Calculated properties

Compound	Space group	Case	Theory	Remark	Result
ordered Sc₀.₅Ga₀.₅N	Fd3̄m	(001) facet, 6.5 Å thin film	GGA-PBEsol	-	electron affinity 2.8 eV
MnLi₆Cl₈	Fm3̄m	-	HSE06 hybrid DFT	-	calculated band gap 5.5 eV
ordered PbS₀.₅Se₀.₅	P3m1	(112̄0) facet, 5.0 Å thin film	GGA-PBEsol	-	surface energy 0.2 J/m²
WV₂RuO₁₀	Pmn2₁	-	r2SCAN meta-GGA	-	density of states within about 0.4 eV of the Fermi level 0.225 states/eV per atom
NiPtSi₂	Pmc2₁	(010) facet, 17.6 Å thin film	GGA-PBEsol	doubtful: it includes the strain energy of another functional's geometry	surface energy 2.3 J/m²
CuO	P4₂/mmc	neutral H interstitial (Hᵢ), supercell of 32 atoms, under oxygen-rich conditions	MACE-MPA-0 (machine-learned potential)	-	defect formation energy 0.0 eV
Co₄Ir	C2/m	(001) facet, 5.4 Å thin film	GGA-PBE	-	surface energy 2.6 J/m²
Rb4PtPdC4	P-3m1	(11-20) surface, 8.0 Å film	PBE0@PBE	-	calculated band gap 2.4 eV
pyrite-type Bi₂Pt	Pa3̄	-	GGA-PBE	-	density of states within about 0.4 eV of the Fermi level 0.404 states/eV per atom
HfSn2	P6222	(0001) surface, 12.6 Å film	r2SCAN meta-GGA	doubtful: it includes the strain energy of another functional's geometry	surface energy 1.3 J/m²
delafossite InCuO₂	-	(112̄0) facet, 10.1 Å thin film	HSE06 hybrid DFT	-	electron affinity 4.1 eV
TaHfTe₄	P2/m	isolated sheet, 2 monolayers	PBE+D3(BJ)	-	mean distance to the nearest neighbour 2.813 Å; height between the outermost atoms 10.26 Å; mean spacing of the layers 6.591 Å